Task: estimate the r2SCAN+rVV10 result for a top Mg atom (originally bonded to 5 Cl) carrying 1 hfac (the surface has 1 Cl fewer) on MgCl2(10-14) (1.56 nm² cell).
Answer: Bader charge q of the magnesium atom 1.75 e, overall QTAIM (Bader) charge of the ligands -0.94 e, Δz of the Mg atom (positive outward) 0.14 angstrom, d_min(Mg–surface) 2.39 angstrom and number of bonds still linking the Mg atom to the surface 4

Task: estimate the r2SCAN+rVV10 result for a top Mg atom (originally bonded to 5 O) carrying 1 OiPr (the surface has 1 H on its O atoms) on clean MgO(100) (1.41 nm² surface cell) (remark: a state may be metastable).
Answer: Bader charge q of the magnesium atom 1.76 e, overall QTAIM (Bader) charge of the ligands -0.91 e, Δz of the Mg atom (positive outward) 0.28 angstrom, d_min(Mg–surface) 2.12 angstrom and number of bonds still linking the Mg atom to the surface 5